r²SCAN run on CoPdSn2 in P-3m1 finished: density of electronic states g(E) within roughly 0.2 eV on either side of the Fermi level = 0.536 states/eV per atom, average Fermi velocity = 6.493 10⁵ m/s, intraband plasma frequency ωp (isotropic average) = 6.135 eV, in-plane Drude plasma frequency = 6.969 eV, free-carrier plasma energy in the c direction = 3.975 eV, orientation-averaged ρλ product = 9.459 10⁻¹⁶ Ω m²
r²SCAN run on tetragonal FeCoNi2 in No. 123, +1% isotropic strain within the (001) plane finished: density of electronic states g(E) within roughly 0.2 eV on either side of the Fermi level = 0.612 states/eV per atom, average Fermi velocity = 3.905 10⁵ m/s, degree of spin polarisation around EF = -54.45 %, maximum local spin moment = 3.061 Bohr magnetons, energy difference ΔE with respect to the unstrained lattice = 2.216 meV atom⁻¹, avg. in-plane stress (+ = tension) = 2.926 GPa
r²SCAN run on cubic VRu2Cd in No. 225, at a pressure of 10 GPa finished: density of electronic states g(E) within roughly 0.2 eV on either side of the Fermi level = 1.006 states/eV per atom, average Fermi velocity = 2.898 10⁵ m/s
HSE run on LaMn2SbAs in Cmcm finished: density of electronic states g(E) within roughly 0.2 eV on either side of the Fermi level = 0.294 states/eV per atom, degree of spin polarisation around EF = -41.18 %, maximum local spin moment = 4.412 Bohr magnetons
MS-PBEl run on Ni5Sn in Cmmm finished: density of electronic states g(E) within roughly 0.2 eV on either side of the Fermi level = 1.387 states/eV per atom
r²SCAN+SOC run on antiperovskite Cr3PtN (remark: not the ground state; doubtful) finished: density of electronic states g(E) within roughly 0.2 eV on either side of the Fermi level = 1.402 states/eV per atom
r²SCAN run on cubic NbPt3 in No. 221 finished: density of electronic states g(E) within roughly 0.2 eV on either side of the Fermi level = 1.294 states/eV per atom, average Fermi velocity = 2.608 10⁵ m/s, Hill-averaged shear modulus GH = 76.64 GPa, Young's modulus E in the Hill approximation = 210.1 GPa, stiffness matrix element C11 = 363.9 GPa, stiffness matrix element C12 = 224.5 GPa
WC run on cubic SrAlF6 in No. 225 finished: density of electronic states g(E) within roughly 0.2 eV on either side of the Fermi level = 1.651 states/eV per atom
rMS-RPBEl run on hexagonal LuHfN in No. 187 finished: density of electronic states g(E) within roughly 0.2 eV on either side of the Fermi level = 0.376 states/eV per atom
DFT-LDA run on cubic HfPdCu4 in No. 216 finished: density of electronic states g(E) within roughly 0.2 eV on either side of the Fermi level = 0.436 states/eV per atom
DFT-LDA run on orthorhombic CaScZn4 in No. 47 finished: density of electronic states g(E) within roughly 0.2 eV on either side of the Fermi level = 0.569 states/eV per atom
optB88-vdW run on hexagonal SrAuAs in No. 187, fixed SrAuP cell finished: density of electronic states g(E) within roughly 0.2 eV on either side of the Fermi level = 0.164 states/eV per atom
DFT-LDA run on orthorhombic Hf2V2CN2 in No. 44 finished: density of electronic states g(E) within roughly 0.2 eV on either side of the Fermi level = 0.561 states/eV per atom
HSE run on V6Ge2P in P-62m finished: density of electronic states g(E) within roughly 0.2 eV on either side of the Fermi level = 0.726 states/eV per atom
r²SCAN-L run on cubic BaFeO3 in Pm-3m, +2.4% biaxial strain in the (111) plane, other dimensions held finished: density of electronic states g(E) within roughly 0.2 eV on either side of the Fermi level = 0.225 states/eV per atom, degree of spin polarisation around EF = 4.01 %, maximum local spin moment = 3.140 Bohr magnetons, energy difference ΔE with respect to the unstrained lattice = 13.85 meV atom⁻¹, avg. in-plane stress (+ = tension) = 7.572 GPa
GGA-PBEsol run on tetragonal ScPt2Cu in No. 139 finished: density of electronic states g(E) within roughly 0.2 eV on either side of the Fermi level = 0.343 states/eV per atom, average Fermi velocity = 6.160 10⁵ m/s, Hill-averaged shear modulus GH = 76.26 GPa, Young's modulus E in the Hill approximation = 201.6 GPa, stiffness matrix element C11 = 257.5 GPa, stiffness matrix element C12 = 151.7 GPa
GGA-PBEsol run on rhombohedral Bi2In2S in No. 166 finished: density of electronic states g(E) within roughly 0.2 eV on either side of the Fermi level = 0.450 states/eV per atom
DFT-LDA run on hexagonal WCu5 in No. 189 finished: density of electronic states g(E) within roughly 0.2 eV on either side of the Fermi level = 0.395 states/eV per atom
GGA-PBEsol run on La2Ag3Si in Pmm2 finished: density of electronic states g(E) within roughly 0.2 eV on either side of the Fermi level = 0.674 states/eV per atom, Hill-averaged shear modulus GH = 26.13 GPa, Young's modulus E in the Hill approximation = 69.66 GPa, intraband plasma frequency ωp (isotropic average) = 3.135 eV, orientation-averaged ρλ product = 19.53 10⁻¹⁶ Ω m², ν_VRH = 0.333
r²SCAN-L run on Al4NAs3 in Amm2, +1% biaxial strain in the (010) plane (remark: doubtful: the average over energy may be far from the value at the Fermi level itself, and can even change the other way) finished: density of electronic states g(E) within roughly 0.2 eV on either side of the Fermi level = 0.097 states/eV per atom
mBEEF run on tetragonal TaRh2Ga in No. 139 finished: density of electronic states g(E) within roughly 0.2 eV on either side of the Fermi level = 0.311 states/eV per atom, average Fermi velocity = 3.398 10⁵ m/s
r²SCAN+rVV10+SOC run on Ti4CN3 in I4/mmm finished: density of electronic states g(E) within roughly 0.2 eV on either side of the Fermi level = 0.320 states/eV per atom
GGA-PBEsol run on cubic TaMn4Ru in No. 216, +1% isotropic strain within the (111) plane finished: density of electronic states g(E) within roughly 0.2 eV on either side of the Fermi level = 0.973 states/eV per atom, energy difference ΔE with respect to the unstrained lattice = 3.953 meV atom⁻¹, avg. in-plane stress (+ = tension) = 5.176 GPa
vdW-DF3-opt2 run on trigonal TiNb2V2N5 in No. 156 finished: density of electronic states g(E) within roughly 0.2 eV on either side of the Fermi level = 0.337 states/eV per atom
HSE run on cubic MgLa2Al in No. 225 finished: density of electronic states g(E) within roughly 0.2 eV on either side of the Fermi level = 0.572 states/eV per atom, average Fermi velocity = 3.280 10⁵ m/s
r²SCAN+rVV10 run on cubic ScPtPdIn in No. 216 finished: density of electronic states g(E) within roughly 0.2 eV on either side of the Fermi level = 0.445 states/eV per atom, average Fermi velocity = 7.118 10⁵ m/s
mBEEF run on rhombohedral WRu3Si4 in No. 146 finished: density of electronic states g(E) within roughly 0.2 eV on either side of the Fermi level = 0.531 states/eV per atom
rVV10 run on NiSe in R-3m, on the lattice of NiTe finished: density of electronic states g(E) within roughly 0.2 eV on either side of the Fermi level = 0.992 states/eV per atom, average Fermi velocity = 3.085 10⁵ m/s
GGA-PBEsol run on trigonal VMo3N4 in No. 164 finished: density of electronic states g(E) within roughly 0.2 eV on either side of the Fermi level = 0.419 states/eV per atom, Hill-averaged shear modulus GH = 238.4 GPa, Young's modulus E in the Hill approximation = 589.8 GPa, stiffness matrix element C11 = 646.9 GPa, stiffness matrix element C12 = 208.8 GPa, stiffness matrix element C13 = 216.8 GPa
GGA-PBEsol run on cubic IrNi3 in No. 221 finished: density of electronic states g(E) within roughly 0.2 eV on either side of the Fermi level = 1.764 states/eV per atom, intraband plasma frequency ωp (isotropic average) = 6.681 eV, orientation-averaged ρλ product = 4.163 10⁻¹⁶ Ω m²
r²SCAN run on tetragonal Pd3Au in No. 139, -0.75% isotropic strain within the (100) plane finished: density of electronic states g(E) within roughly 0.2 eV on either side of the Fermi level = 1.490 states/eV per atom, average Fermi velocity = 2.453 10⁵ m/s, energy difference ΔE with respect to the unstrained lattice = 0.435 meV atom⁻¹, avg. in-plane stress (+ = tension) = -0.706 GPa
HSE run on orthorhombic PdTeSe in No. 31 finished: density of electronic states g(E) within roughly 0.2 eV on either side of the Fermi level = 0.424 states/eV per atom